r²SCAN+rVV10 gives C<sub>9</sub>H<sub>8</sub>Br<sub>2</sub>O<sub>3</sub> [P2<sub>1</sub>, No. 4] a mean Bader basin volume V<sub>Bader</sub> of C of 8.5 Å^3, a mean Bader basin volume V<sub>Bader</sub> of H of 5.6 Å^3, a mean Bader basin volume V<sub>Bader</sub> of O of 16.0 Å^3 and a mean Bader basin volume V<sub>Bader</sub> of Br of 32.7 Å^3.